When the dissociation step *CH$_{3}$NH$_{2}$ → *CH$_{3}$ + *NH$_{2}$ on the (111) facet of Cu is calculated with rev-vdW-DF2 (remark: not checked against measurements), the reaction energy (each species adsorbed separately) is 0.69 eV.
When the reaction O-H* + Si(OH)(OtBu)3 → O-Si(OtBu)3* + H2O (Si(OH)(OtBu)3 = tris(tert-butoxy)(hydroxy)silane) on methylated amorphous SiO$_{2}$ with 2.8 × 10¹⁴ Si-CH$_{3}$/cm² and 1.4 × 10¹⁴ OH/cm² (SiOCH model) (1.45 nm² cell) is calculated with r2SCAN+rVV10 (remark: not checked against measurements; one patch of a glass that a learned potential made; the slab may have a lower form), the reaction energy (from the separated reactants to the adsorbed products) is -1.04 eV, the reaction energy (from the separated reactants to the separated products) is -0.66 eV and the desorption energy of the gaseous product is 0.38 eV.
When the reaction [C2H5O]* + Hf(NMe2)4 → NMe2* + [C2H5O]Hf(NMe2)3 (Hf(NMe2)4 = tetrakis(dimethylamido)hafnium) at a full inhibitor layer of ethanol (bound by EtOH + OH* → C2H5O* + H2O; 5.6 per nm²), less one molecule per cell, on model native oxide of Cu: Cu$_{2}$O(100), bridging OH coverage 5.6 per nm² (1.43 nm² cell) is calculated with HSE06-D3(BJ)//r2SCAN+rVV10 (remark: not checked against measurements; other bonds change too), the reaction energy (from the separated reactants to the separated products) is 0.91 eV.
When cleavage of hydrogen from surface-bound SiH$_{3}$Br, with SiH$_{2}$Br and H both staying adsorbed, on tetragonal WSi$_{2}$(112) terminated by silicon is calculated with optB88-vdW//rev-vdW-DF2 (remark: not checked against measurements), the reaction energy (each species adsorbed separately) is -1.17 eV.
When the reaction cyclo[C(C(CH2)2)CH(O)CHC(C)CHCH]* + O* → cyclo[C(C(CH)(CH2))CH(O)CHC(C)CHCH]* + OH* on Ru(0001) is calculated with rev-vdW-DF2 (remark: not checked against measurements), the reaction energy (each species adsorbed separately) is 0.98 eV.
We ran optB88-vdW//r2SCAN+rVV10 on the reaction N-H* + HfCp(OMe)3 → N-Hf(OMe)3* + CpH (HfCp(OMe)3 = (cyclopentadienyl)trimethoxohafnium) on AlN(0001), with NH2 on three in four of the top Al atoms and NH3 on the rest (1.00 nm² cell) (remark: not checked against measurements; the polar slab has an unscreened field) and found that its reaction energy (from the separated reactants to the adsorbed products) is -1.11 eV, its reaction energy (from the separated reactants to the separated products) is -0.66 eV, its reaction energy (from the separated reactants to the separated products, with the surface annealed) is -0.79 eV and its desorption energy of the gaseous product is 0.45 eV.
We ran rev-vdW-DF2 on the conversion of adsorbed Ni(CH$_{2}$CHCH$_{2}$)$_{2}$ and adsorbed hydrogen into adsorbed Ni(CH$_{2}$CHCH$_{2}$) and adsorbed CH$_{3}$CHCH$_{2}$ on Al/Ni-terminated NiAl(110) (remark: this method puts whole depositions too far uphill) and found that its reaction energy (each species adsorbed separately) is -0.62 eV.
When the reaction MoO2Cl2 → MoO2Cl* + Cl* at a full inhibitor layer of ethanol (bound by EtOH → C2H5O* + ½ H2; 4.2 per nm²) on clean (111) facet of Pt (1.67 nm² cell) is calculated with optB88-vdW//r2SCAN+rVV10 (remark: not checked against measurements; the inhibitors move aside, over an unknown barrier; the reference layer relaxed to a lower form), the reaction energy (from the separated reactants to the adsorbed products) is -0.37 eV.